1. tetragonal ordered In0.8Ga0.2As (I-4): r²SCAN+rVV10 atomic volume 27.0 Å3/atom
2. triclinic Cu5TeS2 (P1): a learned potential, on a structure that the potential relaxed and DFT didn't MLIP-relaxed volume (no DFT relaxation) 16.44 Å3/atom, MLFF formation energy E_form of the MLFF-optimised structure without DFT re-optimisation -0.136 eV atom⁻¹, MLP-predicted formation energy with respect to competing phases for a structure relaxed by the MLP only, without DFT 72 meV/atom
3. trigonal Sr2Mg4SbAs3 (P-3m1): r²SCAN+rVV10 ρ 3.94 g cm⁻³, decomposition energy (negative if stable) 18 meV/atom, cohesive energy Ec 3.40 eV atom⁻¹
4. cubic CaGeO3 perovskite (Pm-3m): r²SCAN+rVV10 bulk modulus B0 211 GPa [experimental value: CaGeO3 (perovskite): bulk modulus 198 GPa (adiabatic aggregate value)]
5. hexagonal GeO2: r²SCAN ρ 4.26 g cm⁻³, cohesive energy Ec 4.95 eV atom⁻¹ [experimental value: density 4.28 g/cm³ (hexagonal quartz-like), cohesive energy 4.9094 eV per atom (hexagonal, 0 K)]
6. rhombohedral Pt2Nb4N3 (R-3m): r²SCAN bulk modulus B0 275 GPa
7. hcp Xe (P63/mmc), (11-22) surface: r²SCAN+rVV10 surface energy 0.07 J m-2
8. rhombohedral MgVO2 (R-3m): HSE06 calculated VBM–CBM gap 3.18 eV
9. rhombohedral Li3Ga5N6 (R3m): HSE06 calculated minimum direct band gap 2.97 eV, bandgap calculated with spin–orbit coupling (SOC) 2.97 eV, ρ 5.14 g cm⁻³, decomposition energy (negative if stable) 72 meV/atom
10. rhombohedral Y3O3(OH)Se (R-3m), start: r²SCAN, carriers: holes: G0W0@r²SCAN (remark: or more) mh* (G0W0, heaviest direction) 50 m_e
11. Mg3Cu2 (C2/m): LDA net magnetic moment μ 0.00 Bohr magnetons per atom
12. tetragonal Ra3Pb2O3 (P4/nmm): HSE06 calculated VBM–CBM gap 0.00 eV
13. hexagonal Hf5Sb3As (P63/mcm): r²SCAN G 54.8 GPa, Young's modulus (Y) 144 GPa
14. orthorhombic Ni5Mn2O8 (Immm), (013) face: r²SCAN (remark: may be polar) surface energy 1.50 J m-2
15. rhombohedral ordered Ga0.5Al0.5Te (R3m), (0001) face: r²SCAN surface energy 0.03 J m-2
16. orthorhombic ThTaN3 (Pnma): r²SCAN, at 300 K with vibrations phonon-corrected volume V at 300 K from the r2SCAN meta-GGA 13.25 Å3/atom
17. monoclinic Pd7Al12 (Cm): r²SCAN atomic volume 16.4 Å3/atom
18. rhombohedral Ba2Bi2O7 (R-3m): r²SCAN+rVV10 bulk modulus B0 113 GPa
19. rhombohedral InP3 (R-3m), (0001) face: the study of adsorption in HSE06 (starting from r²SCAN+rVV10's structures) DFT-HSE06 adsorption energy of atomic hydrogen -0.02 eV, E_ads of CH3 (HSE06) 0.39 eV, HSE06 adsorption energy difference E_ads(H) − E_ads(CH3) -0.41 eV
20. cubic Lu2ZnSe4 (Fd-3m): HSE06 calculated minimum direct band gap 1.11 eV, bandgap calculated with spin–orbit coupling (SOC) 0.94 eV
21. hexagonal Tl4AlBr3Cl4 (P63), (12-30) face: r²SCAN+rVV10 surface energy 0.18 J m-2
22. SrYSc4Ga2Si2S2 (Pmmn): r²SCAN ρ 4.13 g cm⁻³, cohesive energy Ec 4.87 eV atom⁻¹, DOS at EF 0.464 per eV per atom
23. hexagonal Ca2PtAuC8 (P-6m2): r²SCAN net magnetic moment μ 0.00 Bohr magnetons per atom
24. orthorhombic Co3Pt5 (Cmmm): r²SCAN net magnetic moment μ 1.03 Bohr magnetons per atom
25. NiVO3 (P-1): r²SCAN average surface energy γ_avg of the Wulff particle 1.12 J m-2, proportion of the equilibrium particle surface occupied by the dominant facet type 20 %, equilibrium crystal shape (ECS) flatness 1.27, elongation of the equilibrium crystal habit 1.03, Wulff shape sphericity Ψ 0.93, formation energy of a 5 nm nanoparticle -1.968 eV atom⁻¹
26. Mg6ZnAlSbTe7 (Pm): HSE06 calculated VBM–CBM gap 2.64 eV
27. orthorhombic Sc4Os3In (Cmmm): r²SCAN atomic volume 17.6 Å3/atom
28. orthorhombic PrSmPt (Pnma): r²SCAN ρ 9.92 g cm⁻³, DOS at EF 0.953 per eV per atom
29. rhombohedral AuInS2 (R-3m): r²SCAN ρ 7.95 g cm⁻³, cohesive energy Ec 3.22 eV atom⁻¹, DOS at EF 0.263 per eV per atom
30. ZnGaAlO4 (P4122): r²SCAN bulk modulus B0 205 GPa
31. orthorhombic V5W4S (Cmcm): r²SCAN, for its lowest face surface formation energy per unit area 1.11 J m-2, electron work function 4.10 eV
32. hexagonal Ni3Ga2Ge (P-6m2), (10-10) face, spin-restricted: r²SCAN surface energy 1.59 J m-2